First-principles data

Crystal, System, Method, Remark, Unrelaxed removal energy of neutral O (all atoms fixed) [eV]
pristine Ge(100) in the p(2×2) buckled-dimer reconstruction after an uptake of 1.6 O atoms nm⁻², "recoil ejection of O from the surface, kick along the outward normal to the O atom, which has 2 O-Ge bonds to the surface and lies 0.10 Å below the highest atom, 1.28 nm² cell at 0 K", DFT (r2SCAN), this method missed its lab check on differences between elements' cohesive energies, 6.14